First-principles data

## Cd2Hg2Se3Te (space group P3m1, trigonal)
hybrid DFT (HSE06) results
theoretical energy of the lowest unoccupied state relative to the highest occupied state: 0.178 eV

## Ag2SiS3 (space group P21/c, monoclinic), antimony-on-sulfur substitution (site 3 of 3), 1 in 12
DD-RSH-CAM results
theoretical energy of the lowest unoccupied state relative to the highest occupied state: 1.233 eV
net spin magnetic moment per cell: 1 μ_B
largest local magnetic moment (spin contribution): 0.241 μ_B

## VSbO5 (space group C2/c, monoclinic), neutral copper interstitial, 28-atom cell
hybrid DFT (HSE06) results
theoretical energy of the lowest unoccupied state relative to the highest occupied state: 0.000 eV

## anticotunnite Li2O, rhenium-on-lithium substitution (3-fold site), 3.12% Re
MN15 results
theoretical energy of the lowest unoccupied state relative to the highest occupied state: 4.905 eV

## La3CuSiS7 (space group P63, hexagonal), bismuth-on-silicon substitution, 1 in 4
PBE0-1/3 results
theoretical energy of the lowest unoccupied state relative to the highest occupied state: 1.942 eV
net spin magnetic moment per cell: 1 μ_B
largest local magnetic moment (spin contribution): 0.234 μ_B

## Hf2ZrS4Se2 (space group P-3m1, trigonal), neutral zirconium interstitial, 36-atom cell
DFT (r2SCAN) results
theoretical energy of the lowest unoccupied state relative to the highest occupied state: 0.000 eV

## In7P2As4Sb (space group R3m, rhombohedral), neutral antisite antimony on the arsenic sublattice (site 3 of 4), 42-atom cell
SG4 results
theoretical energy of the lowest unoccupied state relative to the highest occupied state: 0.000 eV

## Ag2Al2SSe3 (space group C2), P substituting for S, 1 in 4
SCAN0 results
theoretical energy of the lowest unoccupied state relative to the highest occupied state: 2.027 eV
net spin magnetic moment per cell: 1 μ_B
largest local magnetic moment (spin contribution): 0.286 μ_B

## Sn5Ge2Si5 (space group P1, triclinic), lead-on-tin substitution (site 1 of 5), 1 in 10
hybrid DFT (HSE06) results
theoretical energy of the lowest unoccupied state relative to the highest occupied state: 0.000 eV

## Ga4Al3AsSb6 (space group Cm, monoclinic), zinc-on-gallium substitution (site 3 of 4), 1 in 12
hybrid DFT (HSE06) results
theoretical energy of the lowest unoccupied state relative to the highest occupied state: 0.000 eV

## Ba2Sr7 (space group P-31m, trigonal), neutral antisite barium on the strontium sublattice (next to 6 Ba and 6 Sr), 27-atom cell
DFT-PBEsol results
theoretical energy of the lowest unoccupied state relative to the highest occupied state: 0.000 eV

## In2PAs (space group I212121, orthorhombic), lead-on-indium substitution (site 2 of 3), 1 in 16
r2SCAN+rVV10 results
theoretical energy of the lowest unoccupied state relative to the highest occupied state: 0.000 eV

## MoWO6 (space group P4mm), neutral F interstitial, 32-atom cell
HSEsol results
theoretical energy of the lowest unoccupied state relative to the highest occupied state: 1.277 eV
net spin magnetic moment per cell: 1 μ_B
largest local magnetic moment (spin contribution): 0.744 μ_B

## Sn2Ge2S3Se5 (space group P3m1, trigonal), neutral antisite sulfur on the tin sublattice (next to 3 S and 3 Se), 36-atom cell
r2SCAN+D3(BJ) results
theoretical energy of the lowest unoccupied state relative to the highest occupied state: 0.000 eV

## Cd3ZnSTe3 (space group Amm2, orthorhombic), neutral antisite tellurium on the sulfur sublattice, 32-atom cell
SOGGA results
theoretical energy of the lowest unoccupied state relative to the highest occupied state: 0.152 eV

## CuSiO3 (space group Pmma, orthorhombic)
hybrid DFT (HSE06) results
remark: not the ground state
theoretical energy of the lowest unoccupied state relative to the highest occupied state: 3.801 eV
largest local magnetic moment (spin contribution): 0.777 μ_B

## KVS2O8 (space group C2/m, monoclinic)
hybrid DFT (HSE06) results
theoretical energy of the lowest unoccupied state relative to the highest occupied state: 2.823 eV
largest local magnetic moment (spin contribution): 1.866 μ_B

## RbInBiH (space group R3m, rhombohedral)
N12 results
theoretical energy of the lowest unoccupied state relative to the highest occupied state: 0.000 eV

## HfSe (space group I41md, tetragonal)
r2SCAN+rVV10 results
theoretical energy of the lowest unoccupied state relative to the highest occupied state: 0.080 eV

## CuTa2O6 (space group Immm, orthorhombic), silver-on-copper substitution (site 2 of 2), 1 in 4
LC-ωPBE results
theoretical energy of the lowest unoccupied state relative to the highest occupied state: 7.157 eV
net spin magnetic moment per cell: 2 μ_B
largest local magnetic moment (spin contribution): 0.755 μ_B

## scheelite HfGeO4, palladium-on-hafnium substitution, 1 in 8
RS-DDH results
theoretical energy of the lowest unoccupied state relative to the highest occupied state: 3.052 eV

## stannite Cu2ZnGeSe4 (space group I-42m, tetragonal)
SG4 results
theoretical energy of the lowest unoccupied state relative to the highest occupied state: 0.000 eV

## Ga3AlN2P2 (space group Amm2)
r2SCAN+rVV10 results
theoretical energy of the lowest unoccupied state relative to the highest occupied state: 0.000 eV

## In6AlSb7 (space group Cm, monoclinic), lead-on-indium substitution (site 4 of 6), 1 in 18
hybrid DFT (HSE06) results
theoretical energy of the lowest unoccupied state relative to the highest occupied state: 0.000 eV

## nordenskiöldine (CaB2SnO6), neutral boron vacancy, 40-atom cell
r2SCAN0 results
theoretical energy of the lowest unoccupied state relative to the highest occupied state: 3.969 eV
net spin magnetic moment per cell: 3 μ_B
largest local magnetic moment (spin contribution): 0.785 μ_B

## Ga6Al3As5TeSb3 (space group Cm, monoclinic), close pair
DFT (r2SCAN) results
theoretical energy of the lowest unoccupied state relative to the highest occupied state: 0.000 eV

## TiZrTaSe6, cadmium-on-titanium substitution in a sheet, 1 in 4
DFT-PBEsol results
theoretical energy of the lowest unoccupied state relative to the highest occupied state: 0.000 eV

## YWN2 (space group Pnma), P substituting for N (next to 3 W and 3 Y), 1 in 16
DFT (r2SCAN) results
theoretical energy of the lowest unoccupied state relative to the highest occupied state: 0.000 eV

## AlBrI2 (space group Cm, monoclinic), neutral bromine vacancy, 36-atom cell
DFT (LDA) results
theoretical energy of the lowest unoccupied state relative to the highest occupied state: 0.749 eV

## YTiSi2O7 (space group C2, monoclinic)
r2SCAN0 results
theoretical energy of the lowest unoccupied state relative to the highest occupied state: 4.583 eV
largest local magnetic moment (spin contribution): 0.786 μ_B

## orthorhombic CuGeO3, bismuth-on-copper substitution, 1 in 6
HISS results
remark: not the ground state
theoretical energy of the lowest unoccupied state relative to the highest occupied state: 0.831 eV
net spin magnetic moment per cell: 4 μ_B
largest local magnetic moment (spin contribution): 0.798 μ_B

## MgVO3 (space group Cmcm, orthorhombic), indium-on-magnesium substitution, 1 in 6
r2SCAN+rVV10 results
theoretical energy of the lowest unoccupied state relative to the highest occupied state: 0.340 eV